Calculated properties

Formula, Space group, Case, Functional, Remark, Result, measured
rhombohedral SnP3, R-3m, under 2 GPa, PBEsol+D3(BJ), -, "near-Fermi-level density of states (DOS, window half-width ≈ 0.2 eV) 0.222 states/eV per atom", -
layered perovskite MnK2F4, -, (001) plane strained biaxially by -1%, PBEsol, -, maximum spin magnetic moment on a single atom 4.043 Bohr magnetons; E_strain 0.846 meV atom⁻¹; average in-plane stress (σ_xx + σ_yy)/2 (tensile > 0) -0.865 GPa, "unstrained MnK2F4 (tetragonal, I4/mmm): ordered moment = 4.5 μB (for Mn, neutron diffraction)"
monoclinic ZnNi2PdSb4, P2/m, (100) plane strained biaxially by +1.5%, PBE, -, "near-Fermi-level density of states (DOS, window half-width ≈ 0.2 eV) 0.415 states/eV per atom; E_strain 4.336 meV atom⁻¹; average in-plane stress (σ_xx + σ_yy)/2 (tensile > 0) 2.362 GPa", -
Mo3VTe8, P-6m2, -, PBE, -, magnetization M 0.1 μ_B/atom, -
SnS, -, 2D sheet, HSE06@PBE, -, ionisation energy 5.2 eV, -
Zr2TiC, P63/mmc, "+1.6% biaxial strain in the (0001) plane, other dimensions held", PBEsol, -, avg. NN distance r_NN 2.497 Å; min. Zr–1NN distance 2.296 Å; longest center-to-vertex distance in the Zr coordination polyhedron 2.296 Å, -
orthorhombic SiSn, Imm2, (001) plane strained biaxially by +1.2%, PBEsol, -, E_strain 2.259 meV atom⁻¹; average in-plane stress (σ_xx + σ_yy)/2 (tensile > 0) 1.163 GPa, -
cubic perovskite ZrPbO3, -, -, PBE0, -, calculated E_g 4.2 eV, -
B2 NbRu, -, -, PBE, -, calculated E_g 0.0 eV, -
trigonal BiSnCuCo, P3m1, keeping the AuCuSnBi lattice, WC, -, "near-Fermi-level density of states (DOS, window half-width ≈ 0.2 eV) 0.828 states/eV per atom; mean Fermi velocity ⟨v_F⟩ 3.543 10⁵ m/s; maximum spin magnetic moment on a single atom 0.002 Bohr magnetons", -
orthorhombic Ru3VZr2Si3, Amm2, (001) plane strained biaxially by +2%, PBE, -, magnetization M 0.1 μ_B/atom, -
tetragonal MnTiBa2O6, P4/mmm, -, SevenNet-l3i5 (machine-learned potential), not the ground state, elastic tensor component C44 100.9 GPa, -